B2GP-PLYP-D3(BJ)//ωB97X-D3(BJ) gives gaseous TaCl4(NMe2) (name: tetrachloro(dimethylamido)tantalum) (remark: not checked against measurements) a vertical ionization energy of 9.76 eV, an adiabatic ionization energy of 8.55 eV, a vertical electron affinity of 1.56 eV, an adiabatic electron affinity of 1.87 eV and an anion vertical detachment energy of 2.20 eV.
r2SCAN-D4//ωB97X-D3(BJ) predicts that gaseous GaH2(OH) (name: dihydrido(hydroxo)gallium) (remark: not checked against measurements) has a vertical ionization energy of 10.81 eV, an adiabatic ionization energy of 10.33 eV, an adiabatic electron affinity of 0.27 eV and an anion vertical detachment energy of 1.06 eV.